Simulation summary

AgInSeTe [R3m]
functional: LDA
mean density of states in a window of roughly ±0.4 eV centred on EF: 0.293 states/eV per atom

ordered Cd0.5Hg0.5Te [P4/nmm], 4/4 SL
functional: AM05
mean density of states in a window of roughly ±0.4 eV centred on EF: 0.461 states/eV per atom